RPBE run on diffusion of the Al self-interstitial along the Σ5 (210)[001] symmetric tilt grain boundary in CsCl-type NiAl (remark: not checked against measurements; the defect's lowest form includes an antisite, and might come apart) finished: segregation energy from the same defect in bulk NiAl (negative if bound) = -3.56 eV